Computed values

## amorphous multicomponent oxide with In, Ga and Zn cations in a mole ratio of 2:2:1, O atom (bonded to 2 In, 1 Ga and 1 Zn; 3.61 Å from the defect) at interstitial H (charge -1; as a hydroxyl; nearest metals Ga at 2.4 Å, In at 2.6 Å, In at 2.6 Å, In at 2.6 Å and In at 2.9 Å)
HSE06 on r2SCAN geometries results
remark: such values missed their lab check; a learned potential made the glass; it may ionize in a larger cell; metals trap two of the electrons, and in HSE06 such forms are almost never as stable as charge +1
¹⁷O QCC (C_Q): -2.45 MHz

## molybdenite (molybdenum disulphide) [P63/mmc], interstitial Co atom, chemical potentials referenced to the elemental phases
r2SCAN+rVV10 with HSE06 band edges results
remark: a lower state may be missing; not checked against measurements
defect formation enthalpy with the Fermi energy at midgap: 1.15 eV
stable charge state q at midgap E_F: 0.00 e